Simulation summary

Crystal	Symmetry	Case	Functional	Remark	Result
Al$_4$PtRh$_3$	P4/mmm	-	PBEsol	-	density of states within about 0.2 eV of the Fermi level 0.309 states/eV per atom; shear modulus (Hill average) 81.07 GPa; Young's modulus (Hill average) 215.4 GPa; elastic constant C11 307.9 GPa; elastic constant C12 143.5 GPa; elastic constant C13 182.8 GPa
Ge$_9$C	R3m	Si$_{Ge}$ (site 8 of 9), 1 in every 36 substituted	GFN1-xTB (tight binding)	-	density of states within about 0.4 eV of the Fermi level 0.132 states/eV per atom
MgP$_4$	P2$_1$/c	-	evGW0@r2SCAN	-	theoretical band gap 1.37 eV
CsO3Br	R3m	(11-20) surface, 12.9 Å film	HISS+SOC	doubtful: it includes the strain energy of another functional's geometry	surface energy 0.15 J/m2
(110) Pt$_4$Sc$_5$Mg surface	P4/mmm	9.4 Å thick layer	mBEEF	-	work function 3.76 eV
WVNb$_2$C$_3$	R3m	Va$_{V}^{×}$, supercell of 28 atoms	r2SCAN	-	mean outward shift of the defect site's first shell of neighbours 0.038 Å; largest shift of a host atom 0.179 Å
SnAuCu$_6$	P-6m2	-	HSE06	-	volume 13.9 Å³/atom
Cd$_{15}$YSe$_{16}$	Im-3m	-	r2SCAN	-	lattice constant a 11.41 Å
δ-Ni$_2$Al$_3$	P-3m1	Li$_{Ni}$, 1 in every 12 substituted	r2SCAN	-	substitution energy 1.66 eV
(100) AlRu$_4$Ti$_3$ surface	I4/mmm	6.4 Å thick layer	PBEsol	-	surface energy 2.84 J/m2
VHf$_5$C$_2$N$_4$	P3m1	-	PBEsol+DMFT	-	largest lasting moment of a d shell in the paramagnet 0.471 μB; largest instantaneous moment of a d shell 1.860 μB
NiFe$_5$B$_6$	Amm2	Va$_{Fe}^{×}$ (site 1 of 3), relative to the pure elements, supercell of 36 atoms	MACE-MPA-0 (machine-learned potential)	-	defect formation energy 1.71 eV
Ga$_8$Pt$_5$NiSr$_2$	Cm	middle dopant–dopant configuration	r2SCAN+rVV10	-	density of states within about 0.4 eV of the Fermi level 0.413 states/eV per atom
Cd$_2$PbSTe$_2$	P3m1	Va$_{Cd}^{×}$ (next to 4 Te), supercell of 24 atoms	PBEsol	-	theoretical widest gap near the Fermi level 0.978 eV; theoretical gap between filled and empty levels 0.000 eV
Sr$_6$SiSn$_2$	P-62m	-	PBEsol	without LO-TO splitting	top optical phonon 202 cm-1
(001) Pb$_2$RuSrO$_6$ surface	P2$_1$/c	12.4 Å thick layer	vdW-DF-cx	-	net moment 0.11 μB/atom
Sn$_3$InAu$_4$Sr$_2$	P-4m2	Mg$_{In}$, 1 in every 4 substituted	HSE12	-	density of states within about 0.4 eV of the Fermi level 0.312 states/eV per atom
Zn$_4$Au$_3$MgBa$_2$	P-4m2	-	HSE06	-	density of states within about 0.4 eV of the Fermi level 0.468 states/eV per atom
anatase TiO$_2$	-	Au$_{Ti}$, 1 in every 10 substituted	LDA	-	net spin moment of the cell 0.999 μB; largest spin moment on one atom 0.358 μB
(10-10) InPdSr surface	P-62m	19.6 Å thick layer	r2SCAN+D3(BJ)-ATM	-	work function 2.52 eV
(11-20) Al$_2$Ga$_3$P$_4$Sb surface	R3m	3.9 Å thick layer	HSE06	-	mean distance to the nearest neighbour 2.322 Å; distance between the film's outermost nuclei 3.109 Å; shortest distance between two atoms 2.281 Å
In$_2$CoHf$_6$	P-62m	-	PBEsol	-	theoretical band gap 0.00 eV
cubic CaSiO$_3$ perovskite	Pm-3m	Sb$_{Ca}$, 1 in every 8 substituted	rMS-RPBEl	-	net spin moment of the cell 0.926 μB; largest spin moment on one atom 0.391 μB
Ti$_2$La$_3$N$_6$	I4/mmm	-	PBEsol	-	volume 14.2 Å³/atom
(100) CuY$_3$O surface	Cmcm	3.6 Å thick layer	r2SCAN	-	work function 2.86 eV
(100) CdK$_2$GeO$_4$ surface	I-4	5.9 Å thick layer	vdW-DF2	doubtful: it includes the strain energy of another functional's geometry	surface energy 0.46 J/m2
Ba2HgAsSb	P21/m	(100) surface, 15.3 Å film	HSE06	-	theoretical smallest direct gap 0.834 eV
Al$_4$CaSrO$_8$	Imm2	Al$_{i}^{×}$, supercell of 42 atoms	r2SCAN	-	net spin moment of the cell 1 μB; largest spin moment on one atom 0.072 μB
(110) Na$_2$KSb surface	Fm-3m	8.2 Å thick layer	rev-vdW-DF2	doubtful: it includes the strain energy of another functional's geometry	surface energy 0.46 J/m2
(100) RhCaSi surface	P4/nmm	8.2 Å thick layer	HSE06	-	theoretical band gap 0.00 eV
Mn2FeCo5Ni12	Pm	-	HSE06	doubtful: it includes the strain energy of another functional's geometry	energy of formation -0.16 eV/atom
Ge$_2$SnF$_8$	-	isolated sheet	r2SCAN	-	electron affinity 3.28 eV